rVV10 run on InGa3Te2S2 (P3m1), under 6 GPa finished: atomic volume = 24.5 Å³ per atom